With GGA-PBEsol, we obtain for ClHIK (Pm) (at 8 GPa) an atomic volume of 22 Å^3/atom.

With r²SCAN+SOC, we obtain for C3V5W (P3m1) an atomic volume of 11 Å^3/atom.

Calculations on AlCuRh (P-3m1) with r²SCAN+SOC yield an atomic volume of 13 Å^3/atom.

Calculations on IrPt (Pm-3m) with HSE06 yield an atomic volume of 15 Å^3/atom.